Formula, Space group, Case, Theory, Remark, Result
gaseous V(SiH3O)(SiH3)Cl3, -, -, ωB97X-D3(BJ), "a species has a lower, rearranged form", dipole moment 3.08 D
"AlN(10-10) terminated by Al–NH2 and N–H groups (one per surface Al and N, respectively)", -, "reaction N-AlEt2* + NH2 → N-AlEt(CH2CH2)* + NH3 (hydrogen abstraction by a radical; following N-H* + AlEt3 → N-AlEt2* + C2H6; the grafted Al is bonded to one N and one NH2 of the surface), simulation box cross-sectional area: 0.93 nm2", transition-state theory on HSE06-D3(BJ)//r2SCAN+rVV10, not checked against measurements, "log10 of the rate of crossing the barrier in s⁻¹ (from the gas at 1 Torr, per free site, 100 °C) 3.8; log10 of the rate of crossing the barrier in s⁻¹ (from the gas at 1 Torr, per free site, 200 °C) 3.7; log10 of the rate of crossing the barrier in s⁻¹ (from the gas at 1 Torr, per free site, 300 °C) 3.7; log10 of the rate of crossing the barrier in s⁻¹ (from the gas at 1 Torr, per free site, 400 °C) 3.7; log10 of the rate constant of crossing the barrier in s⁻¹ (from the adsorbed state, 100 °C) 9.6; log10 of the rate constant of crossing the barrier in s⁻¹ (from the adsorbed state, 200 °C) 10.4"
isolated Ni adatom at the B-type step (triangular microfacet) on Ag(111), -, -, transition-state theory on r2SCAN+rVV10, "this method missed its lab check on barriers; the prefactor is assumed, and may be tenfold off; only a scale, as the barrier is under 3 kT", rate per path of descending the step by exchange (100 °C) 1.6e+11 s⁻¹; rate per path of descending the step by exchange (250 °C) 3.4e+11 s⁻¹; rate per path of descending the step by exchange (400 °C) 5.1e+11 s⁻¹
bare r-TiO2(110) (r = rutile), -, "ligand transfer O* + COF2 → O-COF* + F*, which hands F to a top Ti atom (originally bonded to 5 O), periodic surface cell, 1.15 nm² in area", transition-state theory on RPBE//r2SCAN+rVV10, not checked against measurements; sensitive to the slab's thickness, "log10 of the rate of crossing the barrier in s⁻¹ (from the gas at 1 Torr, per free site, 150 °C) -12.4; log10 of the rate of crossing the barrier in s⁻¹ (from the gas at 1 Torr, per free site, 250 °C) -10.1; log10 of the rate of crossing the barrier in s⁻¹ (from the gas at 1 Torr, per free site, 350 °C) -8.6"
Pca2₁ Hf0.5Zr0.5O2 with Sr on 6.25% and Ta on 12.5% of the cation sites, -, "unstressed, disorder represented by a single Hf13Zr13Ta4Sr2O64 quasirandom cell", r2SCAN+rVV10, -, density 8.304 g/cm³; effective polar phonon frequency 284 cm-1
the reaction Co(acac)3* + H* → Co(acac)2* + Hacac* on Co/Si-terminated CoSi2(110), -, "Hacac: acetylacetone (enol), acac: acetylacetonate", r2SCAN+rVV10//rev-vdW-DF2, this method puts whole depositions too far uphill, reaction energy (each species adsorbed separately) -1.49 eV
a-InGaO (In:Ga = 1:5), -, "O atom (bonded to 3 Ga; 1.96 Å from the defect) at interstitial H (charge +1; as a hydroxyl; nearest metals Ga at 2.4 Å, Ga at 2.5 Å, Ga at 2.6 Å, Ga at 2.8 Å and Ga at 3.1 Å)", LAK on r2SCAN geometries, such values missed their lab check; a learned potential made the glass; includes a lasting rearrangement of the glass, quadrupole coupling C_Q of ¹⁷O 5.10 MHz
V2AlC (vanadium aluminum carbide), P6_3/mmc, point defect K_{V}, PBEsol on r2SCAN geometries, not checked against measurements, solution energy (against bulk K and bulk V) 7.54 eV
m-HfO2, -, "(N_{i} + Si_{Hf}) complex, charge +2, spin 1/2, about C1 symmetry, nucleus: Hf with 7 O at 1.99 to 2.26 Å, 3.2 Å from the atom with the most spin", HSE06 hybrid DFT, the isotropic part lacks core polarization, principal ¹⁷⁷Hf hyperfine value (smallest in size) 4.81 MHz; principal ¹⁷⁷Hf hyperfine value (middle in size) 5.03 MHz; principal ¹⁷⁷Hf hyperfine value (largest in size) 7.58 MHz
adsorbate-free Ta(110), -, "C atom (in C2H5Zn; bonded to 3 H and C) of reacted ZnEt2 (split into C2H5Zn (on Ta) and C2H5 (on Ta)), 0.81 nm⁻² coverage", r2SCAN ΔSCF on r2SCAN+rVV10 geometries, "its lab check passed, but had no case like this; other products may be lower; a charge-transfer final state, so the main line may lie higher", "core-level C 1s binding energy (from the Fermi level, calibrated to one measured line) 284.31 eV"
Al(CH3)2/Al-terminated RuAl(100) with an F precoverage of 14.9 nm⁻², -, slab area 1.07 × 10⁻¹⁴ cm² per cell, optB88-vdW//rev-vdW-DF2, the same calculation in rev-vdW-DF2 missed its lab check on clean surfaces; the surface itself rearranges; it binds differently on the clean surface, change in adsorption energy from the clean surface (positive if weaker) -1.99 eV
GaSb (gallium antimonide), -, "(Ga_{Sb} + Ga_{Sb}) complex, lowest-energy structure taken separately for each charge", HSE06 hybrid DFT, the pair may not be bound; not checked against measurements, "lowest principal value of the elastic dipole (positive if it expands the crystal) (charge -3, Fermi level at the valence band top) -8.3 eV; middle principal value of the elastic dipole (positive if it expands the crystal) (charge -3, Fermi level at the valence band top) -2.4 eV; highest principal value of the elastic dipole (positive if it expands the crystal) (charge -3, Fermi level at the valence band top) -1.9 eV"
bixbyite In2O3, Ia-3, "Ga on In's site next to N on O's site, in its lowest form at each charge", HSE06 hybrid DFT, not checked against measurements, "lowest principal value of the elastic dipole (positive if it expands the crystal) (charge +1, Fermi level at the valence band top) -12.9 eV; middle principal value of the elastic dipole (positive if it expands the crystal) (charge +1, Fermi level at the valence band top) -4.1 eV; highest principal value of the elastic dipole (positive if it expands the crystal) (charge +1, Fermi level at the valence band top) 3.7 eV"
[VO(C2HO4)(C2H2O4)(OH)(H2O)2]⁺(aq), -, "distorted octahedral, singlet, ligand bound by 2 carboxyl O, protonated at carboxyl O ×3; ligand, in any protonation state: oxalate", B3LYP-D4/C-PCM with no outer waters, -, shortest bond length from V to the ligand's carboxyl O 1.871 Å; longest bond length from V to the ligand's carboxyl O 2.411 Å; bond length from V to oxo 1.552 Å; bond length from V to hydroxide 1.753 Å; shortest bond length from V to water 2.066 Å; longest bond length from V to water 2.079 Å
gaseous Sn(vinyl)3, -, name: trivinyltin, binary-encounter-Bethe (BEB) theory on G0W0 levels//ωB97X-D3(BJ), not checked against measurements, "electron-impact ionization rate coefficient (Maxwellian electrons, kT = 2 eV) 1e-15 m³/s; electron-impact ionization rate coefficient (Maxwellian electrons, kT = 3 eV) 6.5e-15 m³/s; electron-impact ionization rate coefficient (Maxwellian electrons, kT = 5 eV) 3.6e-14 m³/s; electron-impact ionization rate coefficient (Maxwellian electrons, kT = 10 eV) 1.6e-13 m³/s"
GaAs (gallium arsenide), -, "point defect Na_{Ga}, μ_tot(q = -1) = 1 μB, μ_tot(q = -2) = 0 μB", r2SCAN meta-GGA, -, mass-weighted displacement ΔQ between the charge states (-1/-2) 4.22 amu^½ Å; largest displacement of an atom between the charge states (-1/-2) 0.36 Å
α-cristobalite SiO2(101) with OSiMe3 and OH coverages of 2.4 and 2.4 nm⁻², -, "C atom (in a molecule with no bond to the surface; bonded to H, 2 C and Hf; one of 8 alike) of intact adsorbed Hf(MeCp)2Me(OMe), 0.61 nm⁻² coverage", r2SCAN+rVV10, one of several forms of this termination, bond length C-H 1.08 Å; shortest bond length C-C 1.40 Å; longest bond length C-C 1.42 Å; bond length C-Hf 2.53 Å; height above the adsorbate-free surface's top heavy atom 3.1 Å
Y2Si2O7 glass, -, "reaction Y-O + NH3 → Y-NH2 + H-O of one molecule with one Y-O bond, one 2.39 Å bond, chosen for its low-lying saddle point, between the attacked Y (bonded to 8 O) and the leaving O (bonded to 1 Si and 2 Y, at 92° and 112° to the bond)", r2SCAN on r2SCAN+rVV10 geometries, "barely checked against measurements; a learned potential made the glass; other bonds change too; probably about 0.2 eV too low, to judge by coupled cluster on molecules; the search is unsure in glasses with a metal", transition-state energy (relative to the free gas and the empty glass) 0.46 eV; activation barrier (from the molecule's lowest state beside the bond) 0.51 eV
"nonpolar layered hexagonal AlN in which the layers are held flat, magnesium substitutes for 18.8% of the cations and 6.25% of the nitrogen sites are left empty to compensate", -, "unstressed, disorder represented by a single Al39Mg9N45 quasirandom cell", r2SCAN meta-GGA, not checked against measurements, energy relative to the wurtzite phase 89.8 meV per formula unit
PbTiO3 with the perovskite structure, -, "film orientation: (110), biaxial strain: -2%, SG: Pm, axes: pseudocubic, a ≤ b", DFT (PBEsol), "the same calculation in r2SCAN+rVV10 missed its lab check; the cell is polar, so this may be a frozen ferroelectric's response; r2SCAN+rVV10 missed a lab check of how strain shifts anatase's soft mode", soft-mode frequency along a 79 cm-1; soft-mode frequency along b 79 cm-1; soft-mode frequency along c 68 cm-1; soft-mode share of the ionic permittivity along a 0.74; soft-mode share of the ionic permittivity along b 0.22; soft-mode share of the ionic permittivity along c 0.83
W, Im-3m, "randomly placed Zr atoms on W sites, 3.0 per 100 lattice sites, atoms at rest, averaged over directions", PBEsol + Kubo-Greenwood, "the extrapolation to zero broadening is over 20% unsure; spin-orbit coupling, which is left out, would probably raise it", residual resistivity 3.7 μΩ cm; residual resistivity per defect concentration 1.2 μΩ cm per % of sites
substitutional Ir at a top-layer Si site of Co/Si-terminated CoSi(100), -, -, rev-vdW-DF2, -, height of Ir above the clean surface's top atoms 0.14 Å; displacement of Ir from the lattice site 0.23 Å; distance from Ir to the nearest Co 2.42 Å; distance from Ir to the nearest Si 2.57 Å; Bader charge of Ir -0.52 e; largest displacement of a host atom 0.12 Å
oxygen vacancy near the interface of silicon (111) with SiO2, -, "layer: amorphous SiO2, distance from interface 2: 2.5 Å, bonded atoms: 2 Si", HSE06 hybrid DFT, one site in one model; the carrier is trapped on other atoms nearby; its rebonding leaves an atom further out short of a bond; the defect moves or rebonds away from this site; this method missed its lab check, isotropic Si-29 hyperfine coupling of the atom with the most spin (charge state +1) -292.4 MHz
"aqueous oxidation of the Si-C bond in SiF3-CH2SiH3, a cluster model of SiC or SiCO, by H2SO5", -, "stepwise oxidation mechanism, with 3 additional explicit waters, etchant as a preformed complex at 1 M", ωB97M-V/C-PCM//B3LYP-D4, "this method missed its lab check; in ωB97M-V/SMD it lies below a neighboring minimum, so is no barrier from that side", "Gibbs energy of the first transition state relative to the separated reactants (Si-O forms and H transfer, 25 °C) 75.4 kJ/mol"
a-GaZnO (Ga:Zn = 1:5), -, "O atom (bonded to 1 Ga and 3 Zn; 2.64 Å from the defect) at an O vacancy with one H 2.3 Å away (charge -1; as H on metal; the missing O was bonded to 2 Ga and 1 Zn; the metals nearest to the vacant site are Ga at 1.6 Å, Ga at 1.8 Å, Zn at 2.5 Å, Zn at 2.9 Å and Zn at 3.3 Å)", LAK on r2SCAN geometries, "such values missed their lab check; a learned potential made the glass; metals trap two of the electrons, and in HSE06 such forms are almost never as stable as charge +1", quadrupole coupling C_Q of ¹⁷O -0.71 MHz
the reaction Sc(Me-amd)3* + H* → Sc(Me-amd)2* + HMe-amd* on Sc/Si-terminated ScSi(010) (axes c < a < b), -, "HMe-amd: N,N'-dimethylacetamidine, Me-amd: N,N'-dimethylacetamidinate", rev-vdW-DF2, "the saddle is only one stage's, and another may be higher; DFT didn't follow the whole path", Sc-N distance in the transition state (breaking bond) 2.26 Å; N-H distance in the transition state (forming bond) 1.37 Å; magnitude of the transition state's imaginary frequency (rigid slab) 1061 cm-1; net Bader charge on the adsorbate in the transition state -1.01 e; zero-point correction to the forward barrier -0.03 eV
Ta2Si, I4/mcm, "free-standing 1.03 nm thick (100) film, 10 atomic layers, both faces Si-terminated, 300 K, current along [010]", PBEsol + non-self-consistent spin-orbit coupling on rescaled r2SCAN geometries, not checked against measurements, ballistic conductance per width 3.34 G₀/nm; ballistic conductance per cross-sectional area 0.253 ×10¹⁵ S/m²; ratio to the bulk's ballistic conductance per area 0.983; ratio to the bulk's conductivity (at the same constant relaxation time) 0.776
MoSi2 (molybdenum silicide), I4/mmm, "(001) cleavage through a layer of substitutional Ru on Mo sites, C11b structure, Ru sheet of 2.44 nm⁻² or 1 per 4 primitive surface cells, uncharged cell, fracture plane between atomic layers spaced 1.33 Å, Si outermost on each face", r2SCAN meta-GGA, -, "rigid separation energy (at a rigid opening of 2.2 Å) 4.404 J/m²; rigid separation energy (rigidly separated, far apart) 4.737 J/m²"
HfZrO4 (hafnium zirconium oxide), Pc, "point defect Fe_{Hf}, μ_tot(q = +1) = 5 μB, μ_tot(q = 0) = 6 μB", HISS, the same atoms are lower as another defect; the spin is unsure; the host itself traps this carrier about as well; this method missed its lab check, transition level above valence band (+1/0) 0.82 eV; transition level below conduction band (+1/0) 5.68 eV
Ga2O3 in the amorphous phase, -, "O atom (neighbours Ga at 1.84 Å (which has 4 O), Ga at 1.85 Å (4 O), Ga at 2.13 Å (5 O)), defect-free quenched configuration #7", r2SCAN meta-GGA, not checked against measurements; a learned potential made the glass, initial-state O 1s binding-energy shift (relative to its element's mean in the defect-free film) 0.02 eV
a-InZnO (In:Zn = 2:1), -, "O atom (bonded to 4 In at 2.13 to 2.48 Å), defect-free quenched configuration #8", r2SCAN with semicore states, such values missed their lab check; a learned potential made the glass, quadrupole coupling C_Q of ¹⁷O 3.60 MHz
Cu monomer on Al(111) with a quarter of the first-layer atoms replaced by Ga, -, -, transition-state theory on r2SCAN+rVV10, "not checked against measurements; the adatom is metastable, as it's lower once it enters or rearranges the surface; the added element's arrangement is assumed; the prefactor is assumed, and may be tenfold off", rate per path of exchange with a surface atom (25 °C) 1.4e+09 s⁻¹; rate per path of exchange with a surface atom (100 °C) 6.3e+09 s⁻¹; rate per path of exchange with a surface atom (250 °C) 3.6e+10 s⁻¹; rate per path of exchange with a surface atom (400 °C) 9.5e+10 s⁻¹